Crystal; Symmetry; Method; Result
Ni-Cu compound NiCu₃; Pmmn, #59; DFT-r2SCAN; "unscreened plasma energy of free electrons 5.84 eV; least unscreened plasma energy over polarisations 5.61 eV; plasmonic quality −ε1/ε2 at 633 nm 0.49; sunlight absorbed by an opaque piece 32 %; daylight through a 10 nm film 24 %; mean interband ε2 from 800 to 2500 nm 30"
lutetium yttrium telluride LuYTe₃; C2, #5; r2SCAN+rVV10; energy of formation -1.62 eV/atom
Ba2CaSnSe4; P2/m; r2SCAN+rVV10; "electron density of states mass 0.75 m_e; effective density of conduction states at 300 K 1.6e+19 per cm³; distance to the next conduction band 0.00 eV; hole mass 0.69 m_e; hole density of states mass 1.0 m_e; effective density of valence states at 300 K 2.7e+19 per cm³"
rhenium cobalt boride Re₂Co₂₁B₆; Fm-3m, #225; DFT-r2SCAN; "states at the Fermi level per eV per atom of its element (Re 5d) 0.63; states at the Fermi level per eV per atom of its element (Co 3d) 1.15; states at the Fermi level per eV per atom of its element (B 2p) 0.13"